{"compound": "CdAl4As4Se", "space_group": "R3m", "method": "HSE", "mean atomic volume [Å³/atom]": 23.9}
{"compound": "MgNi2H3", "space_group": "Cmce", "method": "r²SCAN", "mean atomic volume [Å³/atom]": 7.5}
{"compound": "TaTiSi", "space_group": "P4/mbm", "method": "r²SCAN+SOC", "mean atomic volume [Å³/atom]": 15.7}
{"compound": "In4AlAs5", "space_group": "Cm", "method": "GGA-PBEsol", "mean atomic volume [Å³/atom]": 26.9}
{"compound": "TaW3Se8", "space_group": "Pmm2", "method": "GFN1-xTB (tight binding)", "mean atomic volume [Å³/atom]": 18.5}
{"compound": "NbW3Ni4Ge4", "space_group": "Pm", "method": "r²SCAN", "mean atomic volume [Å³/atom]": 13.6}
{"compound": "Mg2Ni4C", "space_group": "I4_1/amd", "method": "r²SCAN", "mean atomic volume [Å³/atom]": 11.6}
{"compound": "Sr3LaIn4", "space_group": "P4/mmm", "method": "HSE", "mean atomic volume [Å³/atom]": 33.0}